Simulation summary

Compound	Symmetry	Case	Method	Conduction band minimum below the vacuum level [eV]
BiS2 (bismuth sulfide)	#4	(100) facet, S termination above S and BiS, from the bulk band edges	HSE06	4.5
delafossite CuRhO2(01-12)	-	O termination above CuRh, from the bulk band edges	r²SCAN	4.0
BaAl2Te4	P4/nbm	(110) surface, ending in half a plane of Ba over Te, from the bulk band edges	r²SCAN+rVV10	2.1
ordered ZnTe0.8S0.2(100)	#44	Zn5Te4S termination above Zn5Te4S, from the bulk band edges	r²SCAN+rVV10	3.8